DFT results

* tetragonal Nb4O5 (P4_2/nmc), neutral oxygen vacancy (V_O), O-rich chemical potentials: r²SCAN E_form 4.52 eV
* tetragonal CaAgF4 (I4/mcm), (110) surface plane: r²SCAN (remark: may be polar) E_surf 0.70 J m-2
* orthorhombic barium disilicate (BaSi2O5) (Cmce): HSE06 with spin-orbit coupling where it matters, over all directions electron effective mass m* 0.45 m_0
* LiCu2P2 (I4/mmm): r²SCAN E_f -0.39 eV/atom
* CuGaGeTe4 (I-4): HSE theoretical smallest valence-to-conduction band separation at the same k-point 1.23 eV, bandgap calculated with spin–orbit coupling (SOC) 0.61 eV
* La3Zn2Sn2 (Immm): GGA-PBEsol volume per atom 27.4 A^3/atom
* trigonal NiHfBr6 (P-31c): r²SCAN+rVV10 theoretical density 5.28 g/cm^3, decomposition energy (negative if stable) 1 meV atom⁻¹, cohesive energy Ec 3.80 eV/atom
* orthorhombic AgZnInTe3 (C222): r²SCAN+rVV10 magnetic moment per atom 0.00 μB/atom
* FeCo2Sn2 (Pmma): r²SCAN magnetic moment per atom 0.91 μB/atom
* orthorhombic BaGa2B2O7 (Cmcm): HSE magnetic moment per atom 0.00 μB/atom
* Sc3CuAl3Si2 (P-62m): r²SCAN volume per atom 16.7 A^3/atom
* hexagonal HfMnNi6 (P6_3/mmc), (0001) surface plane: r²SCAN ΔE_H* (r2SCAN) -0.90 eV, r2SCAN Ead(CO) -2.205 eV, atomic hydrogen adsorption energy minus CO adsorption energy from the r²SCAN meta-GGA 1.30 eV